Te on C's site in 4H-SiC (P63mc) (4H polytype, quasi-cubic (k) C site, charge +2, no free-carrier scattering, averaged over directions) was studied in r2SCAN + T-matrix and Boltzmann transport (remark: this method missed its lab check on dopants that give free carriers; the defect's scattering is probably a little low; rough, as it's largely extrapolated to long waves), where its lattice thermal conductivity at 300 K (1e21 defects/cm³) equals 44.7 W/(m K).